Computed values

TlSe-type InGaTe2 in I4/mcm by LC-ωPBE => calculated largest energy gap near the Fermi level 3.726 eV, calculated HOMO-LUMO gap 3.726 eV
BaPd2Al9 in P6/mmm, neutral Al vacancy (2-fold site), 24-atom cell, from the pure elements by DFT-r2SCAN => energy of formation 0.19 eV
Co₄SiGe₃ in Cm, monoclinic by DFT-PBEsol => density of states within about 0.4 eV of the Fermi energy 0.672 states/eV per atom, ΔE_mix vs. C2/m CoGe and C2/m CoSi 17.96 meV/atom
Al₄SnInNi₈Y₂ in C2/m, monoclinic by DFT-PBEsol => volume 15.2 Å³ per atom
IrB (iridium monoboride) in Pnma, orthorhombic, (001)-oriented surface, 8.1 Å film by DFT-PBEsol => specific surface energy 2.63 J m⁻²
Ru₂SrO₆ in P3̄1m, trigonal, O-site C, 16.7% C by DFT-HSE06 (remark: doubtful) => net μ_spin per cell 0.000 μ_B, highest spin moment of any atom 0.073 μ_B
Zn₃Hg₂Se₄Te in Imm2, orthorhombic, (010)-oriented surface, 4.2 Å film by GAM => electron affinity (EA) 3.77 eV
C15 Al₂Sc, Al-site Cd, 1 in 16 by DFT-PBEsol => substitutional energy 0.61 eV
Zr2AuZn in Fmmm by DFT-PBEsol => density of states within about 0.4 eV of the Fermi energy 0.910 states/eV per atom
copper(II) molybdate-III in P1̄, triclinic, (100)-oriented surface, 13.9 Å film by rVV10 (remark: not the ground state) => total magnetic moment per atom 0.15 μ_B/atom
Al₄InAsPSb₃ in Cm, monoclinic by optB88-vdW (remark: doubtful: it includes the strain energy of another functional's geometry) => formation energy per atom -0.35 eV per atom
SnSr₂ in Pnma, orthorhombic, (001)-oriented surface, 20.0 Å film by SOGGA => valence band maximum below the vacuum level 2.51 eV
YRu6As4 in P-6m2, Si substituting for As (9-fold site), 1 in 12 by DFT-HSE06 => substitutional energy -0.77 eV
Ir5InGa4 in P4/mmm, (110) surface, 8.5 Å film by r²SCAN+D3(BJ) => E_vac − E_F 5.00 eV
ScAuIn in P-6m2, (11-20) surface, 11.6 Å film by DFT-r2SCAN => specific surface energy 1.25 J m⁻²
Al₃Co₂ in I4/mmm, tetragonal, (001)-oriented surface, 14.1 Å film by DFT-HSE06 => density of states within about 0.2 eV of the Fermi energy 0.207 states/eV per atom, spin polarization near the Fermi level 26.38 %, highest spin moment of any atom 1.098 μ_B